DFT results

PET-OMat-S (machine-learned potential) predicts that Cd2InTaO6 (space group R3) (remark: without LO-TO splitting) has a highest Γ-point phonon frequency of 736 cm^-1. rVV10 gives tetragonal niobium selenide (Nb5Se2) (space group I4/mmm, tetragonal) (remark: without LO-TO splitting) a highest Γ-point phonon frequency of 225 cm^-1. BEEF-vdW predicts that cubic magnesium aluminum niobium oxide (Mg2AlNbO6) (space group Fm-3m, cubic) (remark: without LO-TO splitting) has a highest Γ-point phonon frequency of 924 cm^-1. PBEsol predicts that tetragonal cesium magnesium cadmium arsenide (CsMg2Cd2As3) (space group P-4m2, tetragonal) (remark: without LO-TO splitting) has a highest Γ-point phonon frequency of 265 cm^-1. PBEsol gives orthorhombic Co-Cu-Al compound Co2Cu3Al3 (space group Pmmm, orthorhombic) (remark: without LO-TO splitting) a highest Γ-point phonon frequency of 339 cm^-1. PBEsol gives Ti2SiN (space group R-3m) (remark: without LO-TO splitting) a highest Γ-point phonon frequency of 628 cm^-1. SevenNet-0 (machine-learned potential) gives orthorhombic Cr-Ni compound Cr3Ni (space group Cmmm, orthorhombic) (remark: doubtful: it relaxed to a cell whose proportions differ from the given one's by over 8%; without LO-TO splitting) a highest Γ-point phonon frequency of 317 cm^-1. SevenNet-l3i5 (machine-learned potential) gives orthorhombic AsSbSTe2 (space group Imm2, orthorhombic) (remark: without LO-TO splitting) a highest Γ-point phonon frequency of 215 cm^-1. PET-OMAD-S (machine-learned potential) predicts that hexagonal barium nickel sulfide (BaNiS3) (space group P63/mmc, hexagonal) (remark: without LO-TO splitting) has a highest Γ-point phonon frequency of 339 cm^-1. PET-OMat-S (machine-learned potential) predicts that rhombohedral Al7P6Sb (space group R3m, rhombohedral) (remark: without LO-TO splitting) has a highest Γ-point phonon frequency of 457 cm^-1. PET-OMat-S (machine-learned potential) predicts that In5N2P3 (space group Imm2) (remark: without LO-TO splitting) has a highest Γ-point phonon frequency of 473 cm^-1. PET-MAD-S 1.6 (machine-learned potential) predicts that cubic Mg6SnSiNF (space group F-43m, cubic) (remark: without LO-TO splitting) has a highest Γ-point phonon frequency of 548 cm^-1.